Computed values

Ti3MoN2 (C2/m, monoclinic), (100) facet, film thickness 4.2 Å
functional: DFT-HSE06
calculated band gap Eg: 0.00 eV